Relaxed structures from a DFT study of the gas-phase oxidative addition Rh(CH2CHCH2)(CO) + H2S → RhH(CH2CHCH2)(SH)(CO)

They can include metastable forms and fragments. Learned potentials proposed many of the starting structures.

A free molecule (4 C, 7 H, 1 O, 1 Rh and 1 S atoms, singlet), relaxed in ωB97X-D3(BJ):
14
pbc="F F F"
Rh -0.203 0.438 0.291
C 1.261 -0.254 -1.178
H 0.876 0.211 -2.095
H 2.338 -0.153 -1.02
C 0.582 -1.358 -0.616
H 1.122 -2.015 0.074
C -0.833 -1.404 -0.637
H -1.357 -2.169 -0.06
H -1.373 -1.023 -1.514
C 0.561 2.082 0.868
O 1.014 3.054 1.247
H 0.397 -0.114 1.546
S -2.264 0.758 1.246
H -2.122 1.948 1.85

The reactants' complex (4 C, 7 H, 1 O, 1 Rh and 1 S atoms, singlet), relaxed in ωB97X-D3(BJ):
14
pbc="F F F"
Rh 0.213 0.364 0.334
C -1.559 -0.801 0.542
H -1.178 -1.767 0.897
H -2.43 -0.421 1.084
C -1.394 -0.437 -0.818
H -2.061 0.313 -1.259
C -0.188 -0.766 -1.477
H 0.307 -1.719 -1.25
H -0.006 -0.368 -2.48
C 0.111 1.14 2.034
O -0.002 1.602 3.078
S 2.223 1.282 -0.365
H 2.89 0.298 -0.994
H 3.074 1.283 0.677
